{"compound": "pristine Ru(0001)", "system": "reaction [C4H7O2]* + HfCl4 → Cl* + [C4H7O2]HfCl3* at a full inhibitor layer of butanoic acid (bound by nPrCOOH → C4H7O2* + ½ H2; 6.3 per nm²), 1.57 nm² supercell, gas pressure 10 Pa", "method": "transition-state theory on rev-vdW-DF2//r²SCAN+rVV10", "remark": "not checked against measurements; from a constrained structure, not a true saddle; with estimated vibrations", "base-10 logarithm of the unimolecular rate constant from the adsorbed state in s⁻¹ at 250 °C": -28.6}
{"compound": "amorphous HfO2 with 6.7 OH per nm²", "system": "reaction O-[C3H9Si]* + HfCp(NMe2)3 → O-Hf(C5H5)(NMe2)2* + [C3H9Si]NMe2 (HfCp(NMe2)3 = (cyclopentadienyl)tris(dimethylamido)hafnium) at a full inhibitor layer of (dimethylamino)trimethylsilane (bound by SiMe3(NMe2) + H* → SiC3H9* + C2H7N; 2.5 per nm²), less one molecule per cell,, 1.19 nm² cell, gas at 10 Pa", "method": "transition-state theory on rev-vdW-DF2//r²SCAN+rVV10", "remark": "not checked against measurements; from a constrained structure, not a true saddle; one patch of a glass that a learned potential made; the true top may be higher; with estimated vibrations", "base-10 logarithm of the unimolecular rate constant from the adsorbed state in s⁻¹ at 250 °C": -9.6}
{"compound": "amorphous SiO2 with 4.1 OH per nm²", "system": "reaction WF6 → WF5* + F* at a full inhibitor layer of bis(dimethylamino)dimethylsilane (bound by SiMe2(NMe2)2 + H* → SiC4H12N* + C2H7N; 2.1 per nm²), less one molecule per cell,, 1.45 nm² cell, gas at 10 Pa", "method": "transition-state theory on optB88-vdW//r²SCAN+rVV10", "remark": "not checked against measurements; one patch of a glass that a learned potential made; the reference layer relaxed to a lower form; the slab has a lower form; with estimated vibrations", "base-10 logarithm of the unimolecular rate constant from the adsorbed state in s⁻¹ at 400 °C": -2.2}
{"compound": "amorphous Si3N4 surface with 4.3 NH2 nm⁻² and 4.3 NH nm⁻²", "system": "reaction [C5H7O2]* + HfCp2Me2 → Me* + [C5H7O2]Hf(C5H5)2Me (HfCp2Me2 = bis(cyclopentadienyl)dimethylhafnium) at a full inhibitor layer of acetylacetone (enol) (bound by Hacac + NH2* → C5H7O2* + NH3; 3.4 per nm²), less one molecule per cell,, 1.16 nm² supercell, gas pressure 10 Pa", "method": "transition-state theory on optB88-vdW//r²SCAN+rVV10", "remark": "not checked against measurements; from a constrained structure, not a true saddle; its edge-sharing tetrahedra may be unusually reactive; one patch of a glass that a learned potential made; the slab has a lower form; with estimated vibrations", "base-10 logarithm of the unimolecular rate constant from the adsorbed state in s⁻¹ at 250 °C": -30.8}